LDA run on SrCuGe3 (I4mm) finished: D(E) averaged from about 0.2 eV below to about 0.2 eV above E_F = 0.226 states/eV per atom
revTPSS run on Ca2PoTe (P4/mmm) finished: formation energy referenced to the Fm-3m phases of CaPo and CaTe = 5.244 meV atom⁻¹
HSE12 run on cesium metaniobate (R3m) finished: lowest Γ-point phonon frequency excluding acoustic modes (imaginary reported as negative) = 151.7 cm⁻¹
GFN1-xTB (tight binding) run on In4GaAlP6 (P3m1) finished: elastic stiffness coefficient c44 = 22.39 GPa, isotropic Poisson ratio (VRH) = 0.320, H_V (empirical estimate) = 4.300 GPa, polycrystalline P-wave velocity = 5.088 km s⁻¹, aggregate shear-wave velocity V_S = 2.620 km s⁻¹, elastic Debye temperature θ_D = 299.7 K